Within DFT-r2SCAN, CsSi8H (#10) is found to have a ΔHf of 0.0 eV per atom. Within Boltzmann equation in PET-MAD, on a structure that the potential relaxed and DFT didn't, Ga6O3N4 (Cm) (temperature: 300) is found to have a MLIP-BTE fraction of phonon thermal conductivity arising from intermode tunneling at 300 K of 1.03 %, a fraction of the scattering of heat-carrying phonons arising from four-phonon (4ph) processes at 300 K in a Boltzmann transport calculation with a machine learning interatomic potential (MLIP) of 24.0 %, a Λ50 at 300 K (phonon BTE, MLIP) of 57.9 nm, a MLIP lattice thermal conductivity in the a direction at 300 K from the phonon BTE of 29.41 W/m·K, a b-axis lattice thermal conductivity at 300 K (machine-learned interatomic potential, phonon BTE) of 7.75 W/m·K and a lattice contribution to the c-axis thermal conductivity at 300 K from Boltzmann transport theory with a machine learning potential (MLP) of 20.21 W/m·K. Within DFT-r2SCAN, LaBiHf2O7 (Cc) is found to have a ρ of 8.54 g/cm3, an energy relative to competing phases of -3 meV atom⁻¹ and an E_coh of 6.78 eV per atom. TlCuSe4 (#19) was studied in DD-r2SCANH with spin-orbit coupling, where its computed energy band gap equals 1.1 eV. Within DD-r2SCANH with spin-orbit coupling, As2S3 (Pna21) is found to have an excess of the smallest direct bandgap over the fundamental bandgap at the DD-r2SCANH level of 0.11 eV. BeCdGe2P4 (I-4) was studied in DFT-r2SCAN, where its κL along the highest-κ direction at 300 K (r2SCAN, BTE) equals 21.45 W/m·K. hexagonal perovskite Ba5Nb4O15 was studied in DFT-r2SCAN, where its ρ equals 6.24 g/cm3, its energy relative to competing phases equals -42 meV atom⁻¹ and its E_coh equals 6.48 eV per atom. PdHfO4 (#74) was studied in DFT-r2SCAN, where its ΔHf equals -2.1 eV per atom. Within r2SCAN, for the best-conducting or the mean polarisation, GaAl6 (Pbcm) is found to have an energy ħω_pl of the lowest plasma resonance (highest-conductivity or mean polarisation) of 15.13 eV. La2GaAlO6 (P21/c) was studied in DFT-HSE06, where its atomic volume equals 11 A^3/atom. ordered LiTaTe0.5Se1.5 (#156) was studied in DFT-r2SCAN, where its shear elastic modulus equals 47 GPa and its E-modulus equals 115 GPa. Li2AgTaTe4 (P-42m) (temperature: 300) was studied in DFT-HSE06, where its c-axis lattice thermal conductivity at 300 K from the Boltzmann transport equation with HSE06 equals 2.69 W/m·K. CuSiO3 (#51) (temperature: 300) was studied in Boltzmann equation in PET-MAD, on a structure that the potential relaxed and DFT didn't, where its average lattice thermal conductivity at 300 K from the Boltzmann transport equation with a machine-learned potential equals 7.52 W/m·K, its direction-averaged LTC in the isotopically pure limit at 300 K (MLP-based phonon BTE) equals 7.56 W/m·K, its MLIP-BTE fraction of phonon thermal conductivity arising from intermode tunneling at 300 K equals 3.65 %, its fraction of the scattering of heat-carrying phonons arising from four-phonon (4ph) processes at 300 K in a Boltzmann transport calculation with a machine learning interatomic potential (MLIP) equals 11.9 % and its Λ50 at 300 K (phonon BTE, MLIP) equals 10.9 nm. Within DFT-r2SCAN, the (021) surface of Ho2Ni3Si5 (Ibam) (no spin) is found to have an E_vac − EF of 4.3 eV. Within G0W0@r2SCAN, with spin-orbit coupling where it matters, averaged at 300 K, over all directions, ZrSnSi2Se6 (#149) (start: r²SCAN, carriers: holes) is found to have a G₀W₀ mean hole effective mass mh* of 0.78 m0. RbNaMgSb (P4/nmm) was studied in DFT-r2SCAN, where its shear elastic modulus equals 9 GPa and its E-modulus equals 23 GPa. Within Boltzmann equation in PET-MAD, on a structure that the potential relaxed and DFT didn't, rock-salt MgS (Fm-3m) (temperature: 300, grain: 20) is found to have an average lattice thermal conductivity at 300 K for a grain size of 20 nm (BTE, machine-learning potential) of 7.92 W/m·K. Within r2SCAN+rVV10, Au2Hg (Immm) is found to have a current spin polarization P (majority minus minority) of 0.00 %, an rms Fermi velocity of 14.49 10⁵ m/s, a minimum plasma frequency over all directions of 9.15 eV, a resistivity × mean free path (ρλ) of 8.5 10⁻¹⁶ Ω m², a resistivity × electron MFP, best axis of 8.4 10⁻¹⁶ Ω m² and a resistivity × electron MFP, worst axis of 8.6 10⁻¹⁶ Ω m². YTcB2 (Pnma) (temperature: 300) was studied in DFT-r2SCAN, where its 4-phonon to total scattering rate ratio for heat-carrying modes (phonon BTE, r2SCAN, 300 K) equals 2.8 % and its κ-weighted median phonon MFP (r2SCAN, BTE, 300 K) equals 104.5 nm. Within r2SCAN+rVV10, Ba2FeSbS5 (#62) is found to have a maximum on-site magnetic moment of 3.46 μB, a saturation magnetization of 0.00 T and an E(lowest non-FM order) − E(FM) of -15 meV per magnetic atom. ZnBe3Te4 (#215) was studied in r2SCAN+rVV10, where its ρ equals 5.26 g/cm3, its energy relative to competing phases equals 17 meV atom⁻¹ and its E_coh equals 3.38 eV per atom. ZnTiO3 (#14) was studied in r2SCANh, of the electrons alone, at long wavelengths, where its refractive index equals 2.258 and its Δn equals 0.155. Ge7Si5 (P31m) was studied in DFT-HSE06, where its computed direct band gap equals 0.94 eV, its computed band gap with SOC equals 0.73 eV, its ρ equals 4.16 g/cm3 and its energy relative to competing phases equals 30 meV atom⁻¹. Ti2V2W2Zn (#139) was studied in DFT-r2SCAN, where its ρ equals 9.96 g/cm3, its energy relative to competing phases equals 42 meV atom⁻¹, its E_coh equals 5.24 eV per atom and its D(EF) equals 1.07 per eV per atom.